DFT results

At the PBEsol level, structure no. 710062 of silicon in the −1 charge state, with addition of 2 carbon, 1 germanium and 1 hydrogen and removal of 1 silicon atom(s) shows an energy from the start of -1.43 eV.
According to PBEsol, HfO2: monoclinic HfO2 with 1 O and 2 Ta added, and 2 Hf removed, in charge state +1, structure 596c63 has an energy from the start of -2.20 eV.